DFT results

rev-vdW-DF2 predicts that the band of the rock of CH2 bonded to two C (mixed with the rock of CH3 bonded to C; one mode per cell) at the reacting site before the step O-Ru(EtCp)* + N2H4 → O-Ru(NHNH2)* + EtCpH (earlier: Ru(EtCp)(dmpd) binds at O-H and loses dmpd as Hdmpd; dmpd = 2,4-dimethylpentadienyl) on α-cristobalite SiO2(101) with 4.9 single silanols per nm² (1.6 nm² cell) (remark: such values missed their lab check in r2SCAN+rVV10) has a wave number (harmonic) of 766 cm-1.